When the F–Sr pair (neutral atoms, isolated) (lowest state identified, atoms colliding head-on, vs. initial relative kinetic energy) is calculated with scalar-relativistic Hartree-Fock (remark: not checked against measurements), the distance of closest approach (at 1 eV) is 1.546 Å, the distance of closest approach (at 3 eV) is 1.480 Å, the distance of closest approach (at 10 eV) is 1.328 Å, the distance of closest approach (at 30 eV) is 1.113 Å, the distance of closest approach (at 100 eV) is 0.869 Å and the distance of closest approach (at 300 eV) is 0.664 Å.
We ran scalar-relativistic CCSD(T) on the Fe–Ta pair (neutral atoms, isolated) (lowest state identified, atoms colliding head-on, vs. initial relative kinetic energy) (remark: not checked against measurements) and found that its distance of closest approach (at 300 eV) is 0.837 Å.
We ran scalar-relativistic PBE0 on the Cd–Bi pair (neutral atoms, isolated) (lowest state identified, atoms colliding head-on, vs. initial relative kinetic energy) (remark: not checked against measurements) and found that its distance of closest approach (at 300 eV) is 1.034 Å, its distance of closest approach (at 1000 eV) is 0.773 Å and its distance of closest approach (at 3000 eV) is 0.568 Å.
When the Cu–Bi pair (neutral atoms, isolated) (lowest state identified, atoms colliding head-on, vs. initial relative kinetic energy) is calculated with scalar-relativistic CCSD(T) (remark: not checked against measurements), the distance of closest approach (at 300 eV) is 0.916 Å.
We ran scalar-relativistic MP2 on an isolated pair of neutral Ar and Sc atoms (lowest electronic state found, head-on collision, by centre-of-mass energy) (remark: not checked against measurements) and found that its distance of closest approach (at 1 eV) is 2.299 Å, its distance of closest approach (at 3 eV) is 1.962 Å, its distance of closest approach (at 10 eV) is 1.624 Å, its distance of closest approach (at 30 eV) is 1.307 Å, its distance of closest approach (at 100 eV) is 0.964 Å and its distance of closest approach (at 300 eV) is 0.720 Å.
When an isolated pair of neutral As and Os atoms (lowest electronic state found, head-on collision, by centre-of-mass energy) is calculated with scalar-relativistic r2SCAN (remark: not checked against measurements), the distance of closest approach (at 1000 eV) is 0.673 Å and the distance of closest approach (at 3000 eV) is 0.4985 Å.
We ran scalar-relativistic r2SCAN on an isolated pair of neutral Li and Bi atoms (lowest electronic state found, head-on collision, by centre-of-mass energy) (remark: not checked against measurements; lacks spin-orbit coupling, which matters here) and found that its distance of closest approach (at 1 eV) is 1.896 Å, its distance of closest approach (at 3 eV) is 1.706 Å, its distance of closest approach (at 10 eV) is 1.392 Å, its distance of closest approach (at 30 eV) is 1.092 Å and its distance of closest approach (at 100 eV) is 0.807 Å.
When the Se–Bi pair (neutral atoms, isolated) (lowest state identified, atoms colliding head-on, vs. initial relative kinetic energy) is calculated with scalar-relativistic CCSD(T) (remark: not checked against measurements), the distance of closest approach (at 300 eV) is 0.961 Å.
When the O–Bi pair (neutral atoms, isolated) (lowest state identified, atoms colliding head-on, vs. initial relative kinetic energy) is calculated with scalar-relativistic PBE0 (remark: not checked against measurements), the distance of closest approach (at 300 eV) is 0.730 Å, the distance of closest approach (at 1000 eV) is 0.510 Å and the distance of closest approach (at 3000 eV) is 0.3429 Å.
We ran scalar-relativistic MP2 on an isolated pair of neutral C and Sc atoms (lowest electronic state found, head-on collision, by centre-of-mass energy) (remark: not checked against measurements) and found that its distance of closest approach (at 1 eV) is 1.312 Å, its distance of closest approach (at 3 eV) is 1.242 Å, its distance of closest approach (at 10 eV) is 1.097 Å, its distance of closest approach (at 30 eV) is 0.924 Å, its distance of closest approach (at 100 eV) is 0.718 Å and its distance of closest approach (at 300 eV) is 0.523 Å.
When an isolated pair of neutral Be and F atoms (lowest electronic state found, head-on collision, by centre-of-mass energy) is calculated with scalar-relativistic MP2 (remark: not checked against measurements), the distance of closest approach (at 1 eV) is 0.959 Å, the distance of closest approach (at 3 eV) is 0.927 Å, the distance of closest approach (at 10 eV) is 0.847 Å, the distance of closest approach (at 30 eV) is 0.724 Å, the distance of closest approach (at 100 eV) is 0.537 Å and the distance of closest approach (at 300 eV) is 0.3342 Å.
When the P–Y pair (neutral atoms, isolated) (lowest state identified, atoms colliding head-on, vs. initial relative kinetic energy) is calculated with scalar-relativistic r2SCAN (remark: not checked against measurements), the distance of closest approach (at 1 eV) is 1.803 Å, the distance of closest approach (at 3 eV) is 1.722 Å, the distance of closest approach (at 10 eV) is 1.546 Å, the distance of closest approach (at 30 eV) is 1.313 Å, the distance of closest approach (at 100 eV) is 1.036 Å and the distance of closest approach (at 300 eV) is 0.769 Å.
We ran scalar-relativistic PBE0 on the F–La pair (neutral atoms, isolated) (lowest state identified, atoms colliding head-on, vs. initial relative kinetic energy) (remark: not checked against measurements; the basis may hold a barely bound electron too tightly) and found that its distance of closest approach (at 3000 eV) is 0.3267 Å.
When the Al–Tl pair (neutral atoms, isolated) (lowest state identified, atoms colliding head-on, vs. initial relative kinetic energy) is calculated with scalar-relativistic ωB97M-V (remark: not checked against measurements; lacks spin-orbit coupling, which matters here), the distance of closest approach (at 1 eV) is 2.025 Å, the distance of closest approach (at 3 eV) is 1.871 Å, the distance of closest approach (at 10 eV) is 1.620 Å, the distance of closest approach (at 30 eV) is 1.351 Å and the distance of closest approach (at 100 eV) is 1.064 Å.
We ran scalar-relativistic r2SCAN on the Te–Hg pair (neutral atoms, isolated) (lowest state identified, atoms colliding head-on, vs. initial relative kinetic energy) (remark: not checked against measurements) and found that its distance of closest approach (at 1 eV) is 2.183 Å, its distance of closest approach (at 3 eV) is 2.028 Å, its distance of closest approach (at 10 eV) is 1.803 Å, its distance of closest approach (at 30 eV) is 1.562 Å, its distance of closest approach (at 100 eV) is 1.284 Å and its distance of closest approach (at 300 eV) is 1.037 Å.
We ran scalar-relativistic LDA on the Ge–Pd pair (neutral atoms, isolated) (lowest state identified, atoms colliding head-on, vs. initial relative kinetic energy) (remark: not checked against measurements) and found that its distance of closest approach (at 1000 eV) is 0.626 Å and its distance of closest approach (at 3000 eV) is 0.4534 Å.
We ran scalar-relativistic CCSD(T) on the Ar–In pair (neutral atoms, isolated) (lowest state identified, atoms colliding head-on, vs. initial relative kinetic energy) (remark: not checked against measurements) and found that its distance of closest approach (at 1 eV) is 2.413 Å, its distance of closest approach (at 3 eV) is 2.081 Å, its distance of closest approach (at 10 eV) is 1.729 Å, its distance of closest approach (at 30 eV) is 1.423 Å, its distance of closest approach (at 100 eV) is 1.092 Å and its distance of closest approach (at 300 eV) is 0.825 Å.
When an isolated pair of neutral As and Zr atoms (lowest electronic state found, head-on collision, by centre-of-mass energy) is calculated with scalar-relativistic Hartree-Fock (remark: not checked against measurements), the distance of closest approach (at 1 eV) is 2.043 Å, the distance of closest approach (at 3 eV) is 1.906 Å, the distance of closest approach (at 10 eV) is 1.679 Å, the distance of closest approach (at 30 eV) is 1.421 Å, the distance of closest approach (at 100 eV) is 1.122 Å and the distance of closest approach (at 300 eV) is 0.857 Å.
When the Al–La pair (neutral atoms, isolated) (lowest state identified, atoms colliding head-on, vs. initial relative kinetic energy) is calculated with scalar-relativistic ωB97M-V (remark: not checked against measurements), the distance of closest approach (at 1 eV) is 2.058 Å, the distance of closest approach (at 3 eV) is 1.913 Å, the distance of closest approach (at 10 eV) is 1.675 Å, the distance of closest approach (at 30 eV) is 1.415 Å, the distance of closest approach (at 100 eV) is 1.090 Å and the distance of closest approach (at 300 eV) is 0.795 Å.
We ran scalar-relativistic ωB97M-V on the Ge–Zr pair (neutral atoms, isolated) (lowest state identified, atoms colliding head-on, vs. initial relative kinetic energy) (remark: not checked against measurements) and found that its distance of closest approach (at 1 eV) is 1.884 Å, its distance of closest approach (at 3 eV) is 1.792 Å, its distance of closest approach (at 10 eV) is 1.608 Å, its distance of closest approach (at 30 eV) is 1.377 Å, its distance of closest approach (at 100 eV) is 1.095 Å and its distance of closest approach (at 300 eV) is 0.842 Å.
We ran scalar-relativistic ωB97M-V on a free pair of neutral nitrogen atoms (lowest state identified, atoms colliding head-on, vs. initial relative kinetic energy) (remark: not checked against measurements) and found that its distance of closest approach (at 1 eV) is 0.824 Å, its distance of closest approach (at 3 eV) is 0.807 Å, its distance of closest approach (at 10 eV) is 0.761 Å, its distance of closest approach (at 30 eV) is 0.679 Å, its distance of closest approach (at 100 eV) is 0.543 Å and its distance of closest approach (at 300 eV) is 0.3856 Å.
When the Rb–In pair (neutral atoms, isolated) (lowest state identified, atoms colliding head-on, vs. initial relative kinetic energy) is calculated with scalar-relativistic ωB97M-V (remark: not checked against measurements), the distance of closest approach (at 1000 eV) is 0.683 Å and the distance of closest approach (at 3000 eV) is 0.4798 Å.
When the Sc–Ga pair (neutral atoms, isolated) (lowest state identified, atoms colliding head-on, vs. initial relative kinetic energy) is calculated with scalar-relativistic LDA (remark: not checked against measurements), the distance of closest approach (at 1 eV) is 1.874 Å, the distance of closest approach (at 3 eV) is 1.739 Å, the distance of closest approach (at 10 eV) is 1.503 Å, the distance of closest approach (at 30 eV) is 1.258 Å, the distance of closest approach (at 100 eV) is 0.985 Å and the distance of closest approach (at 300 eV) is 0.736 Å.
We ran scalar-relativistic PBE0 on the Mg–Co pair (neutral atoms, isolated) (lowest state identified, atoms colliding head-on, vs. initial relative kinetic energy) (remark: not checked against measurements) and found that its distance of closest approach (at 1000 eV) is 0.4298 Å and its distance of closest approach (at 3000 eV) is 0.2841 Å.
We ran scalar-relativistic ωB97M-V on the Ga–Rb pair (neutral atoms, isolated) (lowest state identified, atoms colliding head-on, vs. initial relative kinetic energy) (remark: not checked against measurements) and found that its distance of closest approach (at 1000 eV) is 0.608 Å and its distance of closest approach (at 3000 eV) is 0.4225 Å.
When an isolated pair of neutral Rb and Ru atoms (lowest electronic state found, head-on collision, by centre-of-mass energy) is calculated with scalar-relativistic PBE0 (remark: not checked against measurements), the distance of closest approach (at 1 eV) is 2.057 Å, the distance of closest approach (at 3 eV) is 1.858 Å, the distance of closest approach (at 10 eV) is 1.636 Å, the distance of closest approach (at 30 eV) is 1.409 Å, the distance of closest approach (at 100 eV) is 1.139 Å and the distance of closest approach (at 300 eV) is 0.905 Å.
We ran scalar-relativistic Hartree-Fock on an isolated pair of neutral K and W atoms (lowest electronic state found, head-on collision, by centre-of-mass energy) (remark: not checked against measurements) and found that its distance of closest approach (at 300 eV) is 0.847 Å, its distance of closest approach (at 1000 eV) is 0.607 Å and its distance of closest approach (at 3000 eV) is 0.430 Å.
When the H–Cr pair (neutral atoms, isolated) (lowest state identified, atoms colliding head-on, vs. initial relative kinetic energy) is calculated with scalar-relativistic ωB97M-V (remark: not checked against measurements), the distance of closest approach (at 1 eV) is 1.115 Å, the distance of closest approach (at 3 eV) is 1.024 Å, the distance of closest approach (at 10 eV) is 0.845 Å, the distance of closest approach (at 30 eV) is 0.638 Å, the distance of closest approach (at 100 eV) is 0.434 Å and the distance of closest approach (at 300 eV) is 0.2818 Å.
When the Os–Pt pair (neutral atoms, isolated) (lowest state identified, atoms colliding head-on, vs. initial relative kinetic energy) is calculated with scalar-relativistic Hartree-Fock (remark: not checked against measurements), the distance of closest approach (at 1000 eV) is 0.776 Å and the distance of closest approach (at 3000 eV) is 0.587 Å.
When an isolated pair of neutral Cr and Ir atoms (lowest electronic state found, head-on collision, by centre-of-mass energy) is calculated with scalar-relativistic ωB97M-V (remark: not checked against measurements; lacks spin-orbit coupling, which matters here), the distance of closest approach (at 1 eV) is 1.699 Å, the distance of closest approach (at 3 eV) is 1.607 Å, the distance of closest approach (at 10 eV) is 1.454 Å, the distance of closest approach (at 30 eV) is 1.279 Å and the distance of closest approach (at 100 eV) is 1.059 Å.
When the Rh–La pair (neutral atoms, isolated) (lowest state identified, atoms colliding head-on, vs. initial relative kinetic energy) is calculated with scalar-relativistic ωB97M-V (remark: not checked against measurements), the distance of closest approach (at 1 eV) is 1.698 Å, the distance of closest approach (at 3 eV) is 1.657 Å, the distance of closest approach (at 10 eV) is 1.556 Å, the distance of closest approach (at 30 eV) is 1.402 Å, the distance of closest approach (at 100 eV) is 1.183 Å and the distance of closest approach (at 300 eV) is 0.967 Å.
When the K–Kr pair (neutral atoms, isolated) (lowest state identified, atoms colliding head-on, vs. initial relative kinetic energy) is calculated with scalar-relativistic PBE0 (remark: not checked against measurements), the distance of closest approach (at 1 eV) is 2.516 Å, the distance of closest approach (at 3 eV) is 2.187 Å, the distance of closest approach (at 10 eV) is 1.819 Å, the distance of closest approach (at 30 eV) is 1.468 Å, the distance of closest approach (at 100 eV) is 1.089 Å and the distance of closest approach (at 300 eV) is 0.804 Å.